Simulation summary

Q: What does DFT-r2SCAN give for a (0001) slab of silver arsenide (#194) (9.6 Å film)?
A: The work function is 4.56 eV.

Task: estimate the DFT (LDA) result for a (100) slab of Cr2AsSb (#31) (5.5 Å film).
Answer: work function 4.51 eV

Q: What does DFT-PBE give for the (010) surface of WMo (Cmmm) (18.0 Å film)?
A: The work function is 4.61 eV.

Q: What does PW91 give for the (100) surface of W3GeSi5 (Fmm2) (9.1 Å film)?
A: The work function is 4.40 eV.

Q: What does DFT-PBEsol give for a (110) slab of TiTaGe2Si2 (#22) (8.5 Å film)?
A: The work function is 4.25 eV.

Q: What does DFT-PBE give for a (11-20) surface slab of TlPb intermetallic (about 10 Å thick ({110} on the underlying cubic axes))?
A: The work function is 3.56 eV.

Task: estimate the DFT-r2SCAN result for a (11-20) slab of titanium (#191) (9.1 Å film).
Answer: work function 4.47 eV
In experiments on Ti (hcp, P63/mmc), the work function is 4.33 eV.

Q: What does DFT-PBEsol give for the (111) surface of NaTl-type LiZn (Fd-3m) (10.5 Å film)?
A: The work function is 2.79 eV.